Calculated properties

Li2Sn5 (space group P4/mbm, tetragonal) (at the r2SCAN equilibrium geometry) was studied in HSE06 + Boltzmann transport with a constant mean free path (remark: not checked against measurements), where its orbital contribution to the transverse MR ratio (3-axis avg., B·λ = 100 T·nm) equals 7.7 %, its orbital contribution to the transverse MR ratio (3-axis avg., B·λ = 1000 T·nm) equals 110 %, its ordinary (orbital) longitudinal magnetoresistance averaged over three axes at a field–mean-free-path product of 100 T nm equals 3.8 % and its ordinary (orbital) longitudinal magnetoresistance averaged over three axes at a field–mean-free-path product of 1000 T nm equals 46 %.